DFT results

With DFT (PBE), we obtain for V_{In}× (site 1 of 3) in InAlN2 in P3m1 (36-atom cell) (remark: doubtful: the moment doesn't fit the electron count, so bands are partly filled on this k-mesh) a net magnetic moment of the simulation cell (spin only) of 2.84 Bohr magnetons and a largest local spin magnetic moment μ_spin of 0.561 Bohr magnetons.
With WC, we obtain for a HfSe(11-20) slab in P-6m2 (8.7 Å film) a DOS near E_F (about ±0.2 eV) of 0.637 states/eV per atom.
With PBEsol+D3, we obtain for a β-silicon nitride(0001) slab in P63/m (5.9 Å film) (remark: doubtful: it includes the strain energy of another functional's geometry) an E_surf of 3.09 J m-2. In experiments on Si3N4 (phase not stated), the mean surface energy is 1.8 J/m² (powder, clean, not oxidised).
With r2SCAN meta-GGA, we obtain for the (010) surface of AlNbO4 in Pbcn (5.6 Å film) an ionization potential of 7.76 eV.
With DFT (PBE), we obtain for a RuRhAgAl(110) slab in F-43m (4.4 Å film) a work function Φ of 4.68 eV.
With SCAN, we obtain for C_{N} (next to 4 In, 1 Sc and 1 Y) in Y2ScInN4 in P4mm (1 in 16) (remark: doubtful: the moment doesn't fit the electron count, so bands are partly filled on this k-mesh) a calculated widest band gap in the vicinity of the Fermi level of 0.631 eV and a calculated electronic gap between occupied and empty levels of 0.000 eV.
Calculations on Br_{S} (next to 3 Zr) in ZrPtS2Se2 in P3m1 (1 in 8) with PET-MAD-S 1.6 (machine-learned potential) (remark: doubtful: it includes the strain energy of another functional's geometry) yield a substitution energy E_sub of 0.11 eV.
Calculations on rocksalt titanium nitride with DFT (PBE) (remark: doubtful: it includes the strain energy of another functional's geometry) yield a formation energy of -1.78 eV per atom. When it is measured, the formation enthalpy is -338 kJ/mol (cubic, 298 K).
With WC, we obtain for V_{P}× in CaCuP in P63/mmc (24-atom cell) a DOS near E_F (about ±0.4 eV) of 0.331 states/eV per atom.
With PBE+D3, we obtain for an α-quartz germanium dioxide(0001) slab in P3221 (7.6 Å film) an E_surf of 1.05 J m-2.
With r2SCAN+D3(BJ)-ATM, we obtain for W2MoN3 in Cm a DOS near E_F (about ±0.2 eV) of 0.506 states/eV per atom.
Calculations on HfTaMoNb2C5 in Imm2 with PET-MAD-S 1.6 (machine-learned potential) yield an average volume per atom of 11.2 Å³/atom.
With DFT (PBEsol), we obtain for Ge_{Si} (next to 2 Ir, 3 Ni and 1 Pt) in IrPtNi2Si4 in Pm (6.25% Ge) a unit cell dimension a of 5.262 Å, a b-axis length of 3.438 Å, a unit-cell edge length c of 5.909 Å, a mean distance between the dopant and its 6 nearest neighbours of 2.454 Å and a volumetric strain based on volume per atom of 0.634 %.
With MACE-MPA-0 (machine-learned potential), we obtain for Al_{Ni}× in NiCuAl2 in P4/mmm (32-atom cell, from the pure elements) an E_form of 2.31 eV.
With SCAN, we obtain for ZrTiNbN3 in C2 a DOS near E_F (about ±0.4 eV) of 0.392 states/eV per atom.
With HSE06@PBE, we obtain for a MgZnO2(010) slab in Cm (6.5 Å film) a calculated band gap E_g of 3.88 eV. As measured, Mg0.5Zn0.5O (alloy) has a band gap of 4.5 eV (film).
With r2SCAN meta-GGA, we obtain for V_{Sr}× (next to 6 Sn) in SrInSn in P63/mmc (36-atom cell, from the pure elements) an E_form of 2.70 eV.
With DFT-LDA, we obtain for SiSn in P3m1 a DOS near E_F (about ±0.4 eV) of 0.167 states/eV per atom.
With DFT (PBE), we obtain for a Co2HfSi2(100) slab in I4/mmm (7.5 Å film) a DOS near E_F (about ±0.2 eV) of 0.994 states/eV per atom.
Calculations on a (100)-oriented film of TiGa3 (about 8 Å thick, with Ge for the outermost Ga) with DFT (PBE) yield a work function Φ of 4.07 eV.
Calculations on a neutral As vacancy in In2AsP in P-4m2 (32-atom cell) with DFT (PBEsol) yield an average outward relaxation of the first-neighbor shell around the defect of -0.342 Å and a largest displacement of a host atom of 0.464 Å.
With DFT (PBEsol), we obtain for the (100) surface of HfTiO4 in Pmn21 (5.8 Å film) an E_surf of 0.41 J m-2.
With DFT (PBEsol), we obtain for TiMoSi2 in Imm2 a unit cell dimension a of 3.084 Å, a b-axis length of 7.870 Å, a unit-cell edge length c of 4.736 Å, a density ρ of 5.779 g/cc, an average nearest-neighbor distance of 2.564 Å and a minimum nearest-neighbour distance of 2.557 Å.
With BLYP, we obtain for Ca2Mg2OF6 in Pmmn (remark: doubtful: it includes the strain energy of another functional's geometry) a mixing energy relative to Mg4OF6 and Ca4OF6 in the P42/nmc structure of 33.16 meV/atom.
With r2SCAN meta-GGA, we obtain for a (110)-oriented film of TiFe (about 8 Å thick, with Ru for the outermost Fe) a work function Φ of 4.76 eV.
With PBE+D3(BJ), we obtain for a two-dimensional (2D) nanosheet of SnSSe in P21/m (3 layers) an energy of cleavage of 0.35 J m-2.
With DFT (PBE), we obtain for a zincblende SnGe(110) slab (6.6 Å film, hydrogen-capped) a distance between the slab's top and bottom atomic planes, not counting H of 4.291 Å and a shortest distance between non-H atoms of 2.657 Å.
Calculations on Ti2HfCN2 in P-3m1 with DFT (PBEsol) yield a unit cell dimension a of 3.089 Å and a unit-cell edge length c of 7.461 Å.
Calculations on a Li4NF(001) slab in I41/a (9.8 Å film) with DFT (PBEsol) yield an average nearest-neighbor distance of 1.897 Å, a separation of the film's two opposite outermost atomic planes of 9.028 Å and a minimum nearest-neighbour distance of 1.867 Å.
With DFT (PBE), we obtain for the (11-20) surface of Zn2SeTe in R3m (6.3 Å film) a calculated band gap E_g of 1.73 eV. When bulk ZnSe0.5Te0.5 (alloy, F-43m) is measured, the band gap is 2.3 eV.
With r2SCAN+rVV10, we obtain for YScGaAl3N6 in C2 a formation energy of -1.37 eV per atom.
With DFT (PBE), we obtain for a neutral Ni vacancy in ZrRuNiSi2 in I-4m2 (25-atom cell) an average outward relaxation of the first-neighbor shell around the defect of -0.239 Å and a largest displacement of a host atom of 0.240 Å.